Simulation summary

Task: estimate the HSE06 hybrid DFT result for Sn₅O₉ (space group #10).
Answer: computed E_gap 0.90 eV

Q: What does r2SCAN meta-GGA give for TiZr₅Hf₆Ba₁₂O₃₆ (space group #123)?
A: The magnetic moment per atom is 0.00 μB per atom.

Q: What does r2SCAN meta-GGA give for GaNiTa (space group #216)?
A: The ρ is 11.10 g/cm3 and the cohesive energy of the solid is 5.55 eV/atom.

Q: What does r2SCAN meta-GGA give for ordered Zr₁.₅Ti₀.₅Ni (space group #227)?
A: The computed E_gap is 0.00 eV.

Q: What does a photodiode's simulation (drift-diffusion, with HSE06's gap and AMSET on r2SCAN's bands) give for SiAs₁₂O₂₀ (space group #82) (wavelength: 248, thickness: 2000, diameter: 50, bias: 3, gap: HSE06, bands: semilocal)?
A: The photodetector bandwidth is 0.31 GHz, the quantum efficiency under 248 nm illumination is 13 %, the η × f_3dB is 0.04 GHz and the saturation current density J_sat is 50.7 A/cm².

Q: What does r2SCAN meta-GGA give for ScB₁₂ (331) (space group #225)?
A: The γ_surf is 2.69 J/m².

Task: estimate the r2SCAN meta-GGA result for ZrSi2O6 (space group P-31m).
Answer: ΔEf -3.18 eV/atom

Task: estimate the r2SCAN+D4, without spin-orbit coupling, at 300 K result for Ge2SeS (space group P21/m).
Answer: DOS effective mass of electrons mde 2.16 m0 and DOS effective mass md* for holes 1.19 m0

Q: What does r2SCANh give for NbNaO₃ (space group #167)?
A: The magnetic moment per atom is 0.00 μB per atom.

Task: estimate the r2SCANh result for AuCdCsTe₂ (space group #66).
Answer: static k value 11.0

Q: What does HSE06 hybrid DFT give for ZnGe₃As₂ (space group #119)?
A: The cell volume per atom is 22.9 Å³/atom.

Q: What does HSE06 hybrid DFT give for BaB₆O₄N₄ (space group #15)?
A: The cell volume per atom is 11.9 Å³/atom.

Q: What does r2SCAN+rVV10 give for In₄HgS₆ (space group #12)?
A: The modulus of rigidity is 32 GPa and the Young's modulus E is 82 GPa.

Task: estimate the r2SCAN+rVV10 result for SrCsAsSe₄ (310) (space group #62).
Answer: γ_surf 0.28 J/m²

Task: estimate the r2SCAN meta-GGA result for Be₅CO₅ (100) (space group #8) (remark: may be polar).
Answer: γ_surf 1.00 J/m²

Task: estimate the r2SCAN meta-GGA result for HgCu (space group #63) (nonmagnetic calculation).
Answer: ρ 13.24 g/cm3, cohesive energy of the solid 1.98 eV/atom and density of states at the Fermi level 0.265 per eV per atom